At the SevenNet-l3i5 (machine-learned potential) level, AgBaN2 in P4/mmm, tetragonal shows a bulk modulus B_0 of 64 GPa.
According to GGA-PBEsol, Al4GaP4Sb in R3m, rhombohedral has a bulk modulus B_0 of 76 GPa.
At the PET-OMAD-S (machine-learned potential) level, NbCuAg2Te4 in P-42m, tetragonal shows a bulk modulus B_0 of 24 GPa.
At the GGA-PBEsol level, PdTiZr in I4mm, tetragonal shows a bulk modulus B_0 of 143 GPa.
At the HISS+SOC level, AlInZnTe4 in I-4, tetragonal shows a bulk modulus B_0 of 32 GPa.
At the PET-OMat-S (machine-learned potential) level, GaNi2Sb in P-6m2, hexagonal shows a bulk modulus B_0 of 120 GPa.
At the MACE-MPA-0 (machine-learned potential) level, TaAuCu in P-6m2 shows a bulk modulus B_0 of 229 GPa.
At the SevenNet-0+D3(BJ) (machine-learned potential) level, CuCdI3 in C2/m shows a bulk modulus B_0 of 23 GPa.
At the MACE-MPA-0 (machine-learned potential) level, GaZnRhIr in F-43m, cubic shows a bulk modulus B_0 of 197 GPa.
According to GGA-PBEsol, MoTa4 in R-3m, rhombohedral has a bulk modulus B_0 of 221 GPa.
According to BEEF-vdW, MoV2Ti in Fm-3m, cubic has a bulk modulus B_0 of 178 GPa.
According to MACE-MPA-0 (machine-learned potential), IrRu7 in Fmm2, orthorhombic has a bulk modulus B_0 of 370 GPa.
According to GGA-PBEsol, InRh2Fe in P4/mmm, tetragonal has a bulk modulus B_0 of 196 GPa.
At the GGA-PBEsol level, Bi2Zr2ZnMg in Imma, orthorhombic shows a bulk modulus B_0 of 67 GPa.
At the GGA-PBEsol level, titanium orthosilicate (TiSiO4) in Cmmm, orthorhombic shows a bulk modulus B_0 of 257 GPa.
At the MACE-MPA-0 (machine-learned potential) level, NbRuSi in P4/nmm shows a bulk modulus B_0 of 191 GPa.